{"compound": "YScAg2", "space_group": "P4/mmm, no. 123", "method": "r²SCAN", "formation energy per atom [eV/atom]": -0.27}